Simulation summary

| crystal | symmetry | system | method | result |
|---|---|---|---|---|
| SrCa8Mg4 | I4/mmm | Ba substituting for Ca (12-fold site), 6.25% Ba | GGA-PBEsol | near-Fermi-level density of states (DOS, window half-width ≈ 0.4 eV) 1.052 states/eV per atom |
| Bi2Sc2Rb2Se | I4/mmm, tetragonal | neutral O interstitial (O(i)), 35-atom host supercell | GGA-PBEsol | near-Fermi-level density of states (DOS, window half-width ≈ 0.4 eV) 0.257 states/eV per atom |
| W2MoVSe8 | Pmm2 | Sb substituting for W (site 2 of 2), 1 in 4 | r²SCAN | near-Fermi-level density of states (DOS, window half-width ≈ 0.4 eV) 0.433 states/eV per atom |
| Ti8C5 | R-3m, rhombohedral | Ga substitutional on Ti (GaTi) (3-fold site), substituted fraction x = 1/16 | GGA-PBEsol | near-Fermi-level density of states (DOS, window half-width ≈ 0.4 eV) 0.476 states/eV per atom |
| Ag5Te2Se | C2/c | - | WC | near-Fermi-level density of states (DOS, window half-width ≈ 0.4 eV) 0.369 states/eV per atom |
| Co2La2Mg | P4/mbm, tetragonal | Rh substitutional on Co (RhCo), substituted fraction x = 1/12 | HSE | near-Fermi-level density of states (DOS, window half-width ≈ 0.4 eV) 0.648 states/eV per atom; spin polarization near the Fermi level -8.72 %; net μ_spin per cell 11.37 μB; largest local magnetic moment (spin contribution) 2.058 μB |
| modified-fluorite ruthenium dioxide | - | - | HLE17 | near-Fermi-level density of states (DOS, window half-width ≈ 0.4 eV) 0.569 states/eV per atom |
| Ta3TiC2Sn2 | P3m1, trigonal | neutral vacant C site (VC) (next to 6 Ta), 32-atom host supercell | r2SCAN+SOC | near-Fermi-level density of states (DOS, window half-width ≈ 0.4 eV) 0.497 states/eV per atom |